* Tl3BeF5 in I4/mcm: DFT (r2SCAN) E(VB) − E(VB−1) 0.00 eV
* C₆H₆N₆S in P2₁/c: r2SCAN+rVV10 E(VB) − E(VB−1) 0.00 eV
* Sc₂(SeO₃)₃·3H₂O in R3c: DFT (r2SCAN) E(VB) − E(VB−1) 0.00 eV
* Cl₈Li₂PbSn in P1̄: r2SCAN+rVV10 E(VB) − E(VB−1) 0.31 eV
* FH₅NO₄PSn in Pnma: r2SCAN+rVV10 E(VB) − E(VB−1) 0.00 eV
* LiNbO₂ in P6₃/mmc: DFT (r2SCAN) E(VB) − E(VB−1) 0.18 eV
* TlGaTeO6 in P-31c: DFT (r2SCAN) E(VB) − E(VB−1) 0.00 eV
* B4PoO8 in C2/c: DFT (r2SCAN) E(VB) − E(VB−1) 0.16 eV
* Br₅ClLa₂ in Pm: r2SCAN+rVV10 E(VB) − E(VB−1) 0.01 eV
* Br₃Cs₂Tl in C2/m: r2SCAN+rVV10 E(VB) − E(VB−1) 0.00 eV
* GeNORb in Pca2₁: DFT (r2SCAN) E(VB) − E(VB−1) 0.00 eV
* BiIn2GaS6 in C2/c: r2SCAN+rVV10 E(VB) − E(VB−1) 0.00 eV
* BaBiO₅V in P1̄: DFT (r2SCAN) E(VB) − E(VB−1) 0.48 eV
* AsBBaO₅ in P3₁21: DFT (r2SCAN) E(VB) − E(VB−1) 0.52 eV
* BaRh₂Si₉ in C2/c: DFT (r2SCAN) E(VB) − E(VB−1) 0.04 eV
* SrSeS2 in C2/c: r2SCAN+rVV10 E(VB) − E(VB−1) 0.00 eV
* In2SnTe4 in I-4: r2SCAN+rVV10 E(VB) − E(VB−1) 0.70 eV
* F₃Lu in Pm3̄m: DFT (r2SCAN) E(VB) − E(VB−1) 0.00 eV
* AsAuF₆ in Ia3̄: DFT (r2SCAN) E(VB) − E(VB−1) 0.00 eV
* At₂Lu₂Si in R3̄m: r2SCAN+rVV10 E(VB) − E(VB−1) 0.00 eV
* Br₂ILi₃ in Cc: r2SCAN+rVV10 E(VB) − E(VB−1) 0.10 eV
* C₁₀H₆N₆O₃ in P1̄: r2SCAN+rVV10 E(VB) − E(VB−1) 0.02 eV
* FHgNaO₄S in C2/c: DFT (r2SCAN) E(VB) − E(VB−1) 0.16 eV
* Br₅NbRb₂S in I4mm: r2SCAN+rVV10 E(VB) − E(VB−1) 0.00 eV